At the r2SCAN+rVV10 level, orthorhombic platinum monogermanide shows a shear modulus μ of 66 GPa and an elastic modulus (E) of 175 GPa.
According to r2SCAN meta-GGA, In<sub>5</sub>Se [C2/m] has a formation energy of -0.17 eV atom⁻¹.
According to r2SCAN meta-GGA, Cd<sub>2</sub>Cu<sub>9</sub>La [P6<sub>3</sub>/mmc] has a mean atomic volume of 14.8 Å³ per atom.
According to r2SCAN meta-GGA, V<sub>Al</sub><sup>0</sup> in AlW<sub>4</sub>C<sub>3</sub> [P6<sub>3</sub>/mmc] has a change in total supercell magnetisation on introducing a vacancy of 0.00 μ_B.
At the r2SCAN meta-GGA level, AlNiCoSi<sub>2</sub> [P3m1] shows a formation energy of -0.49 eV atom⁻¹.
According to the study of adsorption in HSE06 (starting from r2SCAN's structures), the (110) facet of TiO<sub>2</sub> (titanium dioxide) [I4/mmm] (slab: large) has a HSE06 adsorption energy of OH of 2.37 eV.
According to r2SCAN meta-GGA, Be<sub>2</sub>Ni<sub>5</sub>Ta [Cmmm] has a magnetic moment of 0.00 μB/atom.
According to QSGW, GaCl<sub>3</sub> (gallium trichloride) [P2<sub>1</sub>/c] has a calculated bandgap of 8.15 eV.
At the r2SCAN meta-GGA level, NbTa<sub>2</sub>Ti<sub>13</sub>N<sub>16</sub> [P4/mmm] shows a formation energy of -1.78 eV atom⁻¹.
According to r2SCAN+rVV10, AuSr<sub>16</sub>Tl<sub>15</sub>Br<sub>32</sub>Cl<sub>16</sub> [Cmm2] has a D<sub>calc</sub> of 4.87 g/cm^3, an energy relative to competing phases of 64 meV/atom and a crystal binding energy relative to isolated atoms of 3.66 eV atom⁻¹.
At the r2SCAN+rVV10 level, the PtRbCs<sub>3</sub>Te(010) surface [Pmn2<sub>1</sub>] shows a surface energy per unit area of 0.29 J m⁻².
According to DFT (PBEsol), the Th<sub>3</sub>Ca<sub>2</sub>Ge<sub>3</sub>(11-22) surface [P6<sub>3</sub>/mcm] has a work function of 3.14 eV.
According to r2SCAN with independent particles and HSE06's gap, CaAl2ThO6 [Pmn21] (gap: HSE06, wavelength: 193, thickness: 500) has a spread of the absorption onset energy E<sub>onset</sub> between polarisations of 0.00 eV, an α at λ = 193 nm of 0.00 per μm, a theoretical maximum solar cell efficiency for a film 500 nm thick of 0.0 %, an IPA optical dielectric constant of 3.70 and a V<sub>d</sub> of 56.7.
According to r2SCAN meta-GGA, H<sub>i</sub> in Cu<sub>3</sub>Ni<sub>9</sub>Ge<sub>4</sub>P<sub>2</sub> [P-62m] has a binding energy for single-H insertion of -1.02 eV, a relaxation volume of one H interstitial of 4.1 Å3 and a net spin moment change of the simulation cell after inserting one hydrogen atom of 0.00 μ_B.
According to r2SCAN meta-GGA, Pt<sub>2</sub>Fe<sub>17</sub> [I4/mmm] (remark: the magnetic order is undecided) has a magnetic moment of 0.00 μB/atom.
According to G0W0@r2SCAN, Zn<sub>12</sub>CdMg<sub>11</sub>O<sub>24</sub> [Pm] has a calculated E<sub>g</sub>^QP (G₀W₀) of 4.39 eV.
At the r2SCAN meta-GGA level, Pt<sub>6</sub>Ir<sub>2</sub>WNb<sub>3</sub> [C2] shows a formation energy of -0.60 eV atom⁻¹.
At the r2SCAN meta-GGA level, the (0001) surface of TlRhGeS4 [R-3] shows an ionization potential (IP) of 5.38 eV.
According to r2SCAN meta-GGA, V<sub>In</sub><sup>0</sup> in Ta<sub>3</sub>HfIn<sub>3</sub>Ba<sub>5</sub>O<sub>18</sub> [P2<sub>1</sub>/m] (In-rich) has an E<sub>f</sub> of 0.38 eV.
At the r2SCAN meta-GGA level, Mo<sub>2</sub>Cu<sub>3</sub>K<sub>3</sub>S<sub>7</sub> [P2<sub>1</sub>] shows a calculated bandgap of 0.00 eV.
At the r2SCAN meta-GGA level, NaBC7 [Pm] shows a D<sub>calc</sub> of 1.95 g/cm^3, an energy relative to competing phases of 29 meV/atom, a crystal binding energy relative to isolated atoms of 6.81 eV atom⁻¹ and a density of states at the Fermi level of 0.02 per eV per atom.
According to band alignment in G0W0 (on r2SCAN's bands), the W<sub>2</sub>Ti<sub>2</sub>Pb<sub>3</sub>O<sub>13</sub>(010) surface [Fmm2] has a G0W0 ionization potential of 9.04 eV and an EA (G0W0, most stable surface) of 6.97 eV.
At the r2SCAN+rVV10 level, V<sub>Ag</sub><sup>0</sup> in AgNa<sub>2</sub>As [Cmcm] (Ag-rich) shows an E<sub>f</sub> of 1.23 eV.
At the HSE06 hybrid DFT level, dimorphite (tetraarsenic trisulfide) shows a calculated E<sub>g</sub>^dir of 2.71 eV.